GGA-PBEsol run on PtPdSi2 in P2_1/m, ε_biax = -2% in the (001) plane finished: longest Si bond length in the first coordination shell = 2.756 Å, strain component in the direction normal to (001) = 2.048 %
r²SCAN run on Zr2Ti3N5 in C2/m, 3 GPa finished: cell volume per atom = 10.5 Å^3/atom
GGA-PBEsol run on Ba2ZrHfO6 in P4/mmm finished: cell volume per atom = 14.5 Å^3/atom
PBE+D3(BJ) run on AuAgO8I2 in R3m (remark: doubtful) finished: enthalpy of formation = 0.05 eV per atom
PW91 run on GaSb in Pmmn, in the unit cell of AlSb finished: density of states within about 0.4 eV of the Fermi energy = 0.483 states/eV per atom
optB88-vdW run on cubic SrSnO3 finished: calculated band gap Eg = 0.78 eV [experiment: SrSnO3 (Pnma): band gap 4.0 eV (approximate value)]
SevenNet-l3i5 (machine-learned potential) run on Mn2FeO3 in P-3m1 finished: cell volume per atom = 11.4 Å^3/atom
PBE+D3(BJ) run on Ca2Cu in Pnma, +3.6% uniaxial deformation along [100], cell otherwise fixed finished: density of states within about 0.4 eV of the Fermi energy = 0.787 states/eV per atom, ΔE vs. the undeformed cell = 4.342 meV/atom, longitudinal stress in uniaxial tension (+) or compression (−) = 1.177 GPa